Calculated properties

According to r²SCAN+D3, LiH in Fm-3m has a lattice constant a of 3.945 Å. In experiments on it, a = 4.085 Å (rock salt, X-ray diffraction). At the optB88-vdW level, CsBiGeS4 in P21/c shows a lattice constant a of 6.607 Å, a lattice constant b of 6.883 Å, a lattice constant c of 19.059 Å and a cell angle β of 111.97 degrees.